formula & symmetry & functional & electronic permittivity by r2SCAN \\
\hline
Ba5B4O10F2 & C2/c & DFT-r2SCAN & 2.93 \\
KSi3As3 & Cmc21, #36 & DFT-r2SCAN & 7.39 \\
BiHgSbS4 & C2/m, #12 & DFT-r2SCAN & 9.60 \\
CuSbTeS & Pnma, #62 & DFT-r2SCAN & 17.69 \\
LiBe2AlS4 & Pc, #7 & DFT-r2SCAN & 4.52 \\
BaPbAl4O8 & Ama2, #40 & DFT-r2SCAN & 3.14 \\
MgBeS2 & P41212, #92 & DFT-r2SCAN & 4.23 \\
orthorhombic copper cadmium germanium sulfide & - & DFT-r2SCAN & 7.82 \\
Li3Ag5Si4P8 & P2, #3 & DFT-r2SCAN & 10.71 \\
Mg3HgSe4 & P-43m & DFT-r2SCAN & 5.33 \\
brownmillerite Sr2ScGaO5 & - & DFT-r2SCAN & 3.65 \\
MgGa3ZrN5 & R3m, #160 & DFT-r2SCAN & 6.16 \\
MnNbTe & F-43m & DFT-r2SCAN & 27.13 \\
AgBiO2 & P21/m & DFT-r2SCAN & 5.71 \\
BeB2O4 & I-4, #82 & DFT-r2SCAN & 2.98 \\
delafossite YCuO2 & R-3m & DFT-r2SCAN & 4.63 \\